First-principles data

Task: estimate the PBEsol (partly with r2SCAN force constants) + T-matrix and Boltzmann transport result for H on C's site in 4H-SiC (space group P63mc) (4H polytype, quasi-cubic (k) C site, charge -1, H relaxed off the site, no free-carrier scattering, 1e20 defects/cm³, averaged over directions) (remark: the same calculation in r2SCAN missed its lab check on dopants that give free carriers; the defect's scattering is probably a little low; from a small supercell, whose images affect the defect strongly; rough, as a distortion around the defect is nearly unstable).
Answer: relative decrease in lattice thermal conductivity κL at room temperature 76 % and extra thermal resistivity at room temperature 7.6 m K/kW